Computed values

We ran LAK on the rhombohedral ordered PbS<sub>0.5</sub>Se<sub>0.5</sub>(11-20) surface (R-3m) (8.6 Å slab) (remark: doubtful: it includes the strain energy of another functional's geometry) and found that its surface energy is 0.25 J/m2.
When the orthorhombic Al<sub>2</sub>GaP<sub>3</sub>(100) surface (Imm2) (7.7 Å slab) is calculated with BLYP+D3(BJ) (remark: doubtful: it includes the strain energy of another functional's geometry), the surface energy is 1.29 J/m2.
When the (10-10) surface of Li2HCl (R-3m) (3.8 Å film) is calculated with PBEsol, the surface energy is 0.31 J/m2.
We ran PET-OMat-S (machine-learned potential) on the (110) surface of W2CoNi (Pmmm) (4.3 Å film) (remark: doubtful) and found that its surface energy is 2.38 J/m2.
When the (11-20) surface of PdGa2Al2Ge (R3m) (8.6 Å film) is calculated with LDA (remark: doubtful: it includes the strain energy of another functional's geometry), the surface energy is 0.99 J/m2.
When the (010) surface of orthorhombic ZnSb (Pbca) (7.7 Å film) is calculated with PBEsol, the surface energy is 0.44 J/m2.
When the monoclinic TiGeSi(001) surface (C2/c) (4.3 Å slab) is calculated with PBE, the surface energy is 1.53 J/m2.
When the (10-10) surface of ZrSiC2 (P63mc) (8.5 Å film) is calculated with PBEsol, the surface energy is 1.29 J/m2.
We ran SevenNet-0 (machine-learned potential) on the C40 tantalum disilicide(0001) surface (P6<sub>4</sub>22) (4.4 Å slab) and found that its surface energy is 1.71 J/m2.
When the (10-10) surface of hexagonal Pd2Ge (P-62m) (5.8 Å film) is calculated with rev-vdW-DF2 (remark: doubtful: it includes the strain energy of another functional's geometry), the surface energy is 1.48 J/m2.
When the (11-20) surface of AlBN2 (P3m1) (8.6 Å film) is calculated with PBEsol+D3(BJ) (remark: doubtful: it includes the strain energy of another functional's geometry), the surface energy is 1.50 J/m2.
When the trigonal HgAs<sub>2</sub>O<sub>6</sub>(11-20) surface (P-31m) (5.0 Å slab) is calculated with PBE, the surface energy is 0.34 J/m2.